With PBEsol, we obtain for monoclinic Ca<sub>2</sub>IN<sub>2</sub>(010) [C2/c] (6.1 Å film) a computed VBM–CBM gap of 0.00 eV.

With BEEF-vdW, we obtain for cubic CoCu<sub>4</sub>Hf<sub>4</sub>Ir<sub>3</sub>Sc<sub>4</sub> [P-43m] a computed VBM–CBM gap of 0.00 eV.

With vdW-DF2, we obtain for orthorhombic Ge<sub>2</sub>PbSi [Amm2] a computed VBM–CBM gap of 0.00 eV.

Calculations on monoclinic AlCo<sub>3</sub>Si<sub>5</sub>(110) [C2/c] (9.7 Å film) with r2SCAN yield a computed VBM–CBM gap of 0.00 eV.

Calculations on orthorhombic AsNa<sub>2</sub>O<sub>4</sub>Rb [I222] with HSE06 yield a computed VBM–CBM gap of 5.43 eV.

Calculations on the (100) surface of YPt3As [I4mm] (4.0 Å film) with HSE06 yield a computed VBM–CBM gap of 0.00 eV.

Calculations on tetragonal Hf<sub>4</sub>InSn(101) [P4/mcc] (8.6 Å film) with HSE06 yield a computed VBM–CBM gap of 0.00 eV.

With LDA, we obtain for tetragonal BaO<sub>2</sub>Y<sub>2</sub>(101) [I4/mmm] (7.7 Å film) a computed VBM–CBM gap of 0.00 eV.

With PBEsol, we obtain for trigonal NbW<sub>2</sub>(10-10) [P-3m1] (15.6 Å film) a computed VBM–CBM gap of 0.00 eV.

Calculations on ZrSnGe2Si4O16 [Cm] with HSE06@PBE yield a computed VBM–CBM gap of 4.55 eV.

With r2SCAN, we obtain for NiAs-type STi(11-20) (14.4 Å film) a computed VBM–CBM gap of 0.00 eV.

With HSE06, we obtain for a (100) thin film of BiCa<sub>2</sub>Pd<sub>2</sub> (about 8 Å thick (on the ordered crystal's own axes), with Mg for the outermost Ca) a computed VBM–CBM gap of 0.00 eV.